Within PBE, a (0001)-oriented MnZn3 surface (space group P63/mmc) (4.3 Å thin film) (remark: doubtful) is found to have a density of electronic states g(E) within roughly 0.2 eV on either side of the Fermi level of 0.599 states/eV per atom and a spin polarisation of the electronic states near the Fermi level of -45.15 %. A sheet of GeBi2Se4 (space group R3m) (1-layer) was studied in rVV10 (remark: doubtful), where its E_vac − E_VBM equals 4.99 eV.